First-principles data

| Crystal | System | Theory | Remark | Shortest bond from adsorbate C to surface Si [Å] | Longest C-H bond length within the adsorbate [Å] |
|---|---|---|---|---|---|
| CH$_3$ on Si-terminated NbSi$_2$(10$\bar{1}$2) with 7.8 preadsorbed CH$_3$O per nm² | 1.53 nm² cell | rev-vdW-DF2 | the surface itself rearranges; the layer rearranges into a higher form than its reference, and a lower one may exist | 1.91 | 1.10 |